Calculated properties

With PBEsol on r2SCAN geometries, we obtain for the point defect Y_Si in titanium disilicide (space group Cmcm) (energetically preferred site among the inequivalent ones) (remark: not checked against measurements) an Y impurity formation energy, referenced to bulk Y and bulk Si of 2.25 eV.